First-principles data

LAK on r2SCAN geometries run on InGaZnO4 (amorphous), Ga atom (bonded to 4 O; 3.86 Å from the defect) at an O vacancy (charge +2; the missing O was bonded to 1 Ga and 2 Zn; nearest metals Zn at 1.9 Å, Ga at 2.1 Å, Zn at 2.6 Å, Zn at 2.8 Å and Zn at 3.3 Å) (remark: such values missed their lab check; a learned potential made the glass) finished: quadrupole coupling C_Q of ⁷¹Ga = -24.7 MHz